{"compound": "alpha-Ga₂O₃", "system": "P at an interstitial site", "method": "HSE06 + a hydrogenic model with r2SCAN's band mass", "remark": "a lower state may be missing; the host's gap may be too narrow; this method missed its lab check", "charge-state transition level (+1/0) referenced to the VBM [eV]": 4.62, "charge-state transition level (+1/0) under the CBM [eV]": 0.02}
{"compound": "alpha-AlF₃", "system": "substitutional N impurity at the F site", "method": "DD-RSH-CAM", "remark": "this charge state isn't settled", "nearest-neighbour N–F distance, charge state +4 [Å]": 1.20, "N displacement from the ideal lattice site, charge state +4 [Å]": 1.35, "nearest-neighbour N–F distance, charge state +3 [Å]": 1.30, "N displacement from the ideal lattice site, charge state +3 [Å]": 1.27, "nearest-neighbour N–Al distance, charge state +1 [Å]": 2.26, "N displacement from the ideal lattice site, charge state +1 [Å]": 0.63}
{"compound": "the reaction SiCl2N(C(CH3)(NCH3))(CH3)* → SiClN(C(CH3)(NCH3))(CH3)* + Cl* on Ni-terminated δ-Ni2Si(100) (axes b < a < c)", "method": "harmonic transition-state theory on optB88-vdW//rev-vdW-DF2", "remark": "the same calculation in rev-vdW-DF2 missed its lab check on barriers", "log10 of the forward rate coefficient in s⁻¹ at 200 °C": 7.9, "log10 of the forward rate coefficient in s⁻¹ at 300 °C": 8.6, "log10 of the forward rate coefficient in s⁻¹ at 400 °C": 9.1, "log10 of the backward rate constant in site⁻¹ s⁻¹ at 300 °C and unit coverages": 6.3}
{"compound": "CO(ads) on O-precovered Ir(111) with an O areal density of 9.7 × 10^14 cm⁻²", "system": "1.03 nm² cell", "method": "r2SCAN+rVV10//rev-vdW-DF2", "remark": "the same calculation in rev-vdW-DF2 missed its lab check on clean surfaces; the layer rearranges into a higher form than its reference, and a lower one may exist; the search may have missed a lower arrangement of the layer", "ΔE_ads (negative for stable adsorption) [eV]": -1.78, "change in adsorption energy relative to the clean surface (positive = weaker binding) [eV]": 0.65}
{"compound": "alpha-Si₃N₄", "system": "substitutional Mn impurity at the Si site, on the 6c site with 4 N neighbours at a mean 1.74 Å", "method": "r2SCAN with HSE06 band edges", "remark": "less sure for a partly filled d or f shell; the host's gap may be too narrow; this method missed its lab check", "charge-state transition level (+1/0) referenced to the VBM [eV]": 1.42, "charge-state transition level (+1/0) under the CBM [eV]": 4.71, "charge-state transition level (0/-1) referenced to the VBM [eV]": 2.40, "charge-state transition level (0/-1) under the CBM [eV]": 3.73, "charge-state transition level (-1/-2) referenced to the VBM [eV]": 3.71, "charge-state transition level (-1/-2) under the CBM [eV]": 2.42}
{"compound": "one N atom replacing one O atom in amorphous Ga-Zn oxide (Ga:Zn atomic ratio 1:5)", "system": "at an O site originally bonded to Ga at 1.82 Å, Ga at 1.84 Å, Zn at 1.98 Å", "method": "DD-PBE0", "remark": "a learned potential made the glass; not checked against measurements, and a related check on crystals missed; a single hole may be bound too weakly; one site in one model", "effective Hubbard correlation energy U of the defect [eV]": 1.19}
{"compound": "amorphous InGaZnO₄", "system": "O atom (neighbours Zn at 1.84 Å (which has 3 O), Zn at 1.97 Å (5 O), In at 2.08 Å (5 O); 2.98 Å from the defect) at an O vacancy holding one H (charge +1; as H on metal; the missing O was bonded to 2 In, 1 Ga and 1 Zn; nearest metals Ga at 1.7 Å, In at 2.4 Å, Zn at 2.6 Å, In at 2.8 Å and Zn at 3.2 Å)", "method": "r2SCAN", "remark": "such values missed their lab check; a learned potential made the glass; the sign means little, as η is near 1", "¹⁷O NMR quadrupolar coupling parameter C_Q [MHz]": 4.03, "quadrupole asymmetry parameter η": 0.88}
{"compound": "adsorbed atomic Mo on Si-terminated tetragonal-phase MoSi₂(112) precovered with 7.3 × 10¹⁴ Si atoms/cm²", "system": "1.24 nm² cell", "method": "RPBE//rev-vdW-DF2", "remark": "the same calculation in rev-vdW-DF2 missed its lab check on clean surfaces; the search may have missed a lower arrangement of the layer", "E_f vs. bulk Mo [eV]": -0.10, "change in adsorption energy relative to the clean surface (positive = weaker binding) [eV]": -0.57}